DFT results

compound & case & functional & remark & Ga 1s binding energy shift without final-state effects, relative to the Ga average in the defect-free film [eV] & Ga 1s binding energy shift in the initial-state approximation, relative to the same atom without the defect [eV] \\
\hline
non-crystalline InGaZnO4 & Ga atom (neighbours O at 1.84, 1.85 and 1.87 Å; H at 1.59 Å; nearest metal Zn at 2.69 Å; 1.59 Å from the defect) at an O vacancy holding two H (charge 0; as two H on metals; the missing O was bonded to 1 In, 1 Ga and 1 Zn; nearest metals Ga at 1.9 Å, Zn at 2.3 Å, In at 2.5 Å, Ga at 2.8 Å and Ga at 3.1 Å) & DFT-r2SCAN & not checked against measurements; a learned potential made the glass; includes a lasting rearrangement of the glass; with the core hole its sign may differ & 0.04 & 0.21 \\